First-principles data

Task: estimate the HSE06 ΔSCF on r2SCAN+rVV10 geometries result for a Si atom (in C4H11O3Si; bonded to 3 O, and to O of the surface) of the adsorbed product of the step O-Si(OEt)3* + H2O → O-Si(OH)(OEt)2* + EtOH (earlier: Si(OEt)4 binds at O-H and loses OEt as EtOH) on low-cristobalite SiO2 (101) facet terminated by single silanols at 4.9/nm² (adsorbate coverage of 0.61 per nm²) (remark: its lab check passed, but had no case like this; the product may have lower forms).
Answer: Si 2p3/2 XPS peak position on a binding-energy scale zeroed at the adsorbate-free surface's vacuum level and calibrated with one measured line 108.49 eV and Si 2p3/2 binding energy shift relative to the substrate peak -0.20 eV

Q: What does HSE06 ΔSCF on r2SCAN+rVV10 geometries give for a surface Si atom (bonded to 3 Si, and to F of the adsorbate; 0.3 Å below the adsorbate-free surface's top heavy atom; one of 2 alike) beside reacted XeF2 (split into Xe (with no bond to the surface) and 2 × F (on Si)) on clean Si(100)-p(2×2) with buckled dimers (adsorbate coverage of 0.85 per nm²) (remark: its lab check passed, but had no case like this; other products may be lower)?
A: The Si 2p3/2 XPS peak position on a binding-energy scale zeroed at the adsorbate-free surface's vacuum level and calibrated with one measured line is 105.33 eV and the Si 2p3/2 binding energy shift relative to the substrate peak is 1.03 eV.

Task: estimate the RPBE ΔSCF on r2SCAN+rVV10 geometries result for a surface Si atom (bonded to H, 4 Ni and Si; 0.2 Å above the adsorbate-free surface's top heavy atom) beside reacted MeSH (split into CH3S (on Si) and H (on Si)) on clean NiSi(010) surface (indexed in Pnma with b as the shortest axis) (adsorbate coverage of 0.89 per nm²) (remark: its lab check passed, but had no case like this; the thin slab distorts; the surface is metastable, as it has a lower form; other products may be lower).
Answer: BE(Si 2p3/2) relative to the Fermi edge with single-line experimental calibration 99.24 eV and Si 2p3/2 binding energy shift relative to the substrate peak -0.44 eV